Simulation summary

When Ni2Ir2Pt (I4/mmm) is calculated with DFT-r2SCAN, the G is 134 GPa and the tensile modulus is 345 GPa. When monoclinic MgAl2Zr7N11 (Cm) is calculated with r2SCAN, for the best-conducting or the mean polarisation (remark: above a zero of ε1 at 1.75 eV that is too damped to count), the lowest plasmon energy for the most conductive or the average polarisation is 15.79 eV. We ran DFT-r2SCAN on tetragonal LiSc2O3 (I4/mmm) and found that its magnetic moment is 0.0 μB/atom. We ran DFT-r2SCAN on tetragonal ZnPtO2 (113) (P-4m2) and found that its γ_surf is 1.3 J/m^2. We ran DFT-HSE06 on NaMgGeTe3 (P-31m) and found that its computed energy gap is 2.0 eV. When monoclinic Cs2SmReN4 (Pc) is calculated with DFT-r2SCAN, the mean atomic volume is 23 Å^3/atom. When KBaBiWO6 (Cm) is calculated with DFT-r2SCAN, the mean atomic volume is 15 Å^3/atom. We ran DFT-r2SCAN on tetragonal Nb2ReO3 (111) (P4/mmm) and found that its γ_surf is 1.3 J/m^2. We ran DD-RSH-CAM with spin-orbit coupling on trigonal CsBe2I5 (P31m) and found that its computed energy gap is 5.8 eV. We ran DFT-r2SCAN on tetragonal BeH2 (101) (I-42d) (remark: may be polar) and found that its γ_surf is 1.6 J/m^2. When orthorhombic YGe2Si (021) (Cmcm) is calculated with r2SCAN+rVV10, the electron work function is 4.6 eV. When tetragonal Li2Ti3Pd2AuIn2Al (I-4m2) is calculated with DFT-r2SCAN, the computed lowest direct bandgap is 0.69 eV and the computed E_g^SOC is 0.55 eV. We ran DFT-r2SCAN on tetragonal Sc3ZrC2N2 (P4/mmm) and found that its mean atomic volume is 12 Å^3/atom. We ran r2SCAN+rVV10 on hexagonal NF3 (P6_3) and found that its mass per unit volume is 2.04 g cm⁻³ and its E_coh is 2.39 eV per atom. When BiRh3S6 (P-31c) (temperature: 900, bands: hse06, carriers: holes, doping: 19) is calculated with phonons at Γ and the response to a field (r2SCAN+rVV10), the ε_static as supplied to AMSET is 29.2 and the effective polar optical phonon energy ħω_po is 16 meV. We ran AMSET without the carriers' screening of phonons (r2SCAN's bands fitted to HSE06's, with spin-orbit coupling) on Cu2ZnSiTe4 (I-4) (temperature: 600, bands: hse06, carriers: holes, doping: 19) and found that its AMSET hole drift mobility at T = 600 K is 114 cm²/Vs, its hole drift mobility along the second-best axis at T = 600 K from AMSET is 109 cm²/Vs, its ratio of POP to total scattering rate for holes in the pristine crystal at T = 600 K is 88 %, its inverse hole lifetime due to polar phonons in the impurity-free crystal at 600 K is 29.8 per ps, its μ_p from AMSET at 600 K and 10¹⁹ holes/cm³ is 77 cm²/Vs and its hole conductivity σ_p from AMSET (10¹⁹ holes/cm³, 600 K) is 124 S/cm. When tetragonal Li5Sn2Bi (P4/mmm) is calculated with r2SCAN+rVV10, the G is 20 GPa and the tensile modulus is 51 GPa. We ran DFT-r2SCAN on rhombohedral Li3Nb3MoRu4Ge4 (R3m) (temperature: 300) and found that its largest eigenvalue of κ_lat (r2SCAN, phonon BTE, T = 300 K) is 19.79 W/(m·K), its average LTC at room temperature excluding isotope scattering, from r2SCAN Boltzmann transport calculations is 19.98 W/(m·K), its four-phonon contribution to the total scattering rate of heat-carrying phonons at room temperature (BTE, r2SCAN) is 4.6 %, its κ-weighted median phonon MFP (r2SCAN, BTE, 300 K) is 51.9 nm, its r2SCAN phonon thermal conductivity in the a direction at room temperature from Boltzmann transport theory is 19.79 W/(m·K) and its BTE-calculated b-direction phonon thermal conductivity κ_ph at room temperature in r2SCAN is 19.79 W/(m·K). We ran DFT-r2SCAN on hexagonal Mo2Ga2C (P6_3/mmc) and found that its enthalpy of formation is -0.2 eV per atom. We ran DFT-HSE06 on KTl3Mn2Sn2Te8 (P222) and found that its computed E_g^SOC is 1.23 eV. When tetragonal Li2In3Ge3 (I-4m2) is calculated with DFT-PBEsol, the mean atomic volume is 23 Å^3/atom. When monoclinic CuNiO2 (C2/m) is calculated with r2SCAN+U, the magnetic moment is 0.0 μB/atom. When tetragonal Cu2BeO2 (I4/mmm) is calculated with DD-r2SCANH with spin-orbit coupling, the DD-r²SCANH E_g(min. direct) − E_g(fundamental) is 0.45 eV. When hexagonal Y3InN2 (P6_3/mmc) is calculated with phonons alone in r2SCAN, at 300 K, the conduction-electron mean free path at room temperature calculated with r2SCAN plus any correction for spin-orbit interaction is 6.3 nm and the phonon contribution to the electrical resistivity at room temperature is 34.90 μΩ·cm.